DFT results

α-cristobalite SiO2(101) with 4.9 single silanols per nm², etch step (*O)2(*S)SiF + CH3F(g) → (*O)2SiF2 + *S(CH3) (CH3F breaking the Si-S back bond; S in place of one of the site's O neighbours), 1.63 nm² cell | r2SCAN+rVV10 (remark: this method missed its lab check on barriers) | ΔE‡ relative to the adsorbed reactants 1.79 eV | E(TS) − E(separated reactants) 1.37 eV
Si segregated to the coincidence interface between Ru(0001) and N-terminated wurtzite AlN(0001̄), one solute per 0.76 nm² of interface, lattice-matched at 4:3 surface cells with a 30° twist, mismatch strain of 0.5% and 0.5% taken up by AlN | RPBE (remark: not checked against measurements; an idealized interface, with no sites tried inside the AlN) | energy change on moving the solute from a substitutional site in bulk Ru to the most stable segregation site -0.83 eV
gas-phase protolysis Rh(acac)(cod) + HCl → Rh(cod)Cl + Hacac, Hacac: acetylacetone (enol), acac: acetylacetonate, cod: 1,5-cyclooctadiene | PW6B95-D3(BJ)//ωB97X-D3(BJ) (remark: the same calculation in ωB97M-V missed its lab check on transition metals' reaction enthalpies) | heat of reaction ΔH at 298 K 43.3 kJ mol⁻¹
clean (0001) surface of ruthenium, Ru atom (in C5H5Ru; bonded to 5 C, and to 3 Ru of the surface) of the adsorbed product of the step RuCp2 → Ru(C5H5)* + C5H5*, θ = 0.99 nm⁻² | PBEsol ΔSCF on r2SCAN+rVV10 geometries (remark: its lab check passed, but had no case like this; the product may have lower forms; less sure for a transition metal in a compound) | Ru 3d5/2 core-level binding energy relative to EF (calibrated against one experimental peak) 279.79 eV | ruthenium 3d5/2 core-electron binding energy shift (ΔCEBE) from the same level in the substrate -0.20 eV